First-principles data

formula & case & functional & remark & migration barrier over 10 Å from the lowest-energy site [eV] \\
\hline
In atom inserted into amorphous Ga$_{2}$O$_{3}$ & q = +3, mean over supercells & r2SCAN meta-GGA & not checked against measurements; a learned potential made the glass & 2.93 \\
an extra Mg atom in amorphous Y2O3 & charge +2, mean over cells & r2SCAN+rVV10 on r2SCAN geometries & not checked against measurements; a learned potential made the glass & 3.19 \\
Rh atom inserted into amorphous TeO$_{2}$ & q = 0, mean over supercells & r2SCAN meta-GGA & not checked against measurements; a learned potential made the glass; a lower path may be missing & 2.09 \\
interstitial W atom in fluorinated silicate glass (SiOF) containing 7% F & q = +1, mean over supercells & DD-PBE0 on r2SCAN geometries & not checked against measurements; the glass is a bond-switching model; a lower path may be missing & 2.01 \\